{"formula": "Re4S5Se3", "sg": "P3m1", "case": "on the lattice of W4S5Se3", "xc": "EV93", "density of states N(E) averaged over approximately EF ± 0.4 eV [states/eV per atom]": 0.823, "spin polarization near the Fermi level [%]": 29.06, "largest local spin magnetic moment μ_spin [μB]": 0.704}